Computed values

Within r2SCAN+rVV10 + harmonic transition-state theory on rescaled r2SCAN geometries and vibrations, C hopping between interstitial positions in HfN in Fm-3m, no. 225 (at rest C takes a site of N and pushes that atom out, under 1 bar each of CH4 and H2, as if the solution stayed dilute and no compound formed) (remark: not checked against measurements; reaching this path from the most stable site may cost more) is found to have a common logarithm of the permeability coefficient in atoms per metre per second at 100 °C of -72.0, a common logarithm of the permeability coefficient in atoms per metre per second at 400 °C of -27.5 and a common logarithm of the permeability coefficient in atoms per metre per second at 800 °C of -6.6.

C2H4 adsorbate on the (110) face of fluorinated rutile SnO2, 4.7 terminal F/nm² and 4.7 bridging F/nm² (coverage 0.78 per nm², intact) was studied in HSE06-D3//r2SCAN+rVV10 (remark: not checked against measurements; depends on the slab's thickness), where its ΔE_ads (negative means binding) equals -0.39 eV.

C on Si's site near the interface of nitrided SiO2 on the polar faces of 4H-SiC (0.7 Å into the 4H-SiC from interface 1, the Si face, (0001), of 4H-SiC against nitrided SiO2, at a site bonded to 3 C + 1 N) was studied in HSE06 (remark: one site in one model; this method missed its lab check), where its thermodynamic charge-state transition energy (+1/0) measured from the valence band top of 4H-SiC equals 0.36 eV, its E_C − E(+1/0) for 4H-SiC equals 2.77 eV, its thermodynamic transition level ε(+1/0) relative to the valence band maximum of amorphous SiO2 equals 2.91 eV, its E_C − E_t (+1/0, a-SiO2) equals 4.56 eV, its thermodynamic charge-state transition energy (0/-2) measured from the valence band top of 4H-SiC equals 3.12 eV and its E_C − E(0/-2) for 4H-SiC equals 0.02 eV.

The Ti_Rh + N_i defect complex in Rh in Fm-3m, no. 225 (108-site supercell, 2.03 Å apart, sharing 4 host neighbours, N beside 5 Rh) was studied in r2SCAN (remark: not checked against measurements; the interaction reaches far, so further shells and periodic images may matter), where its E_b (positive if bound) equals 0.376 eV.

An O atom (of a hydroxyl; neighbours Ga at 1.86 Å (which has 4 O), In at 2.19 Å (6 O); H at 0.995 Å; 1.0 Å from the defect) at interstitial H (charge +1; as a hydroxyl; nearest metals Ga at 2.5 Å, In at 2.7 Å, Zn at 2.8 Å, Ga at 3.1 Å and In at 3.1 Å) in amorphous In-Ga-Zn oxide (In:Ga:Zn = 3:2:1) (1 eV broadening, energy scale calibrated to ZnO's measured peak) was studied in LAK with a full core hole on r2SCAN geometries (remark: not checked against measurements; a learned potential made the glass; includes a lasting rearrangement of the glass), where its O K-edge XANES peak height (absolute cross section, peak 1 of 2) equals 1.47 Mb and its σ_peak (O K-edge, 2nd of 2 peaks) equals 0.75 Mb.

Within r2SCAN, Ce_Zn-doped Zn2SnO4 (P4122) at 12.5% site fraction, 3.1×10²¹ Ce/cm³ (periodic array of neutral dopants, site beside 4 O, at the undoped r2SCAN lattice, no spin-orbit coupling) (remark: the same calculation in HSE06 missed its lab check) is found to have a Fermi level relative to the valence band maximum of 3.966 eV, an upward shift of the absorption onset energy of 1.960 eV, an optical m* for n-type carriers of 0.610 mₑ and an unscreened plasma energy ħω_p of 2.64 eV.

An As substitutional on Mg (As_Mg) in ordered Mg0.75Cd0.25Te in P-43m, no. 215 (an ordered alloy) was studied in DD-RSH-CAM (remark: a further charge may be stable), where its maximum stable charge state, q_max equals 1 e.

Within r2SCAN+rVV10, the etch step *OH + *OH → *O + H2O(g) (H2O forming from OH and a neighbouring OH; once the site has reacted with 2 HBr) on clean RuO2(110) (1.18 nm² cell) (remark: not checked against measurements; r2SCAN+rVV10's magnetism here may be an artefact; the initial surface may have a lower form) is found to have a ΔE to the separated products of 3.14 eV and an energy of reaction to the adsorbed products, desorption energy not included of 1.05 eV.

The Sc–Fe complex (Sc_Ga–Fe_Ga) in wurtzite GaN in P63mc, no. 186 (charge 0, spin 5/2, about C1 symmetry, nucleus: Sc with 4 N at 2.05 to 2.07 Å, part of the defect, 3.21 Å from the atom with the most spin) was studied in r2SCAN on HSE06 geometries, where its spin-up minus spin-down electron count in the atom's Voronoi cell equals 0.028 electrons.

Within r2SCAN, an interstitial Ar atom (Ar_i) in Ti in P63/mmc, no. 194 (most stable site, Ar next to 6 Ti) is found to have a QTAIM atomic charge q(Ar) of -0.77 e and a V_Bader(Ar) of 15.0 Å³.

Within PBEsol, a single Au adatom on graphene with its in-plane lattice constant expanded by 1.5% in both directions (remark: the same calculation in r2SCAN+rVV10 missed its lab check on barriers) is found to have an E_d (hopping, easiest direction) of 0.036 eV.

a Ga vacancy near the interface of Al2O3 on In0.5Ga0.5As(001) with As surface termination (2.4 Å into the In0.5Ga0.5As from interface 2, the lower As-terminated (001) face of In0.5Ga0.5As against Al2O3, at a site bonded to 4 As) was studied in HSE06 (remark: one site in one model; a metastable level; the defect moves or rebonds away from this site; not converged with the cell's size; this method missed its lab check; includes rebonding), where its Franck–Condon (vertical) charge transition level, 0 → -1, above the In0.5Ga0.5As valence band edge equals 1.28 eV, its energy gained by relaxing the defect in charge state -1 from the geometry of charge state 0 equals 0.76 eV and its mass-weighted atomic displacement on charge capture or emission, ΔQ (0/-1) equals 33.6 amu^½ Å.